Calculated properties

- HgP₂ [P6₃/mmc, hexagonal], +1% biaxial strain in the (0001) plane: HSE06+D3 out-of-plane strain normal to (0001) -0.212 %
- AlCFeSc₂ [P4/mmm, tetragonal], at 3 GPa: HSE06 mean density of states in a window of roughly ±0.2 eV centred on E_F 0.325 states/eV per atom
- Al₂GaPt₃Zr₃ [Amm2, orthorhombic]: LDA mean density of states in a window of roughly ±0.2 eV centred on E_F 0.334 states/eV per atom
- Ga4BPAs4 [Imm2], +2% biaxial strain in the (100) plane: PBEsol (remark: doubtful: the gap is so narrow that the bands may be crossed or inverted) calculated lowest direct band-gap energy E_dir 0.126 eV
- Mo₂N₄VZr [P1̄, triclinic]: N12 (remark: doubtful: the cells may differ in a second way, such as a distortion that only some of them made, so their differences needn't come from the stated change) mean density of states in a window of roughly ±0.4 eV centred on E_F 0.404 states/eV per atom
- Fe5Al3 [Im-3m], +2% biaxial strain in the (001) plane: r²SCAN (remark: doubtful) orbital magnetic moment μ_L of the most magnetic species 0.048 Bohr magnetons, E_strain -9.553 meV atom⁻¹, mean biaxial stress (tension positive) -3.241 GPa
- V6Ga2C [I4/mmm], +1.5% biaxial strain in the (100) plane: PBEsol (remark: doubtful: the cells may differ in a second way, such as a distortion that only some of them made, so their differences needn't come from the stated change) mean density of states in a window of roughly ±0.2 eV centred on E_F 0.729 states/eV per atom, E_strain -0.031 meV atom⁻¹, mean biaxial stress (tension positive) 1.509 GPa
- O₅PdRaSr₂ [Immm, orthorhombic], -1.6% uniaxial strain along [010]: r²SCAN volume 15.5 Å³/atom